* HI adsorbed on bare monoclinic ZrO2(-111), coverage 0.75 per nm², intact: r2SCAN+rVV10 (remark: at best metastable, as a reacted form is lower in r2SCAN+rVV10) shortest I-Zr bond length between adsorbate and surface 3.37 Å, largest change in I-H bond length on adsorption 0.012 Å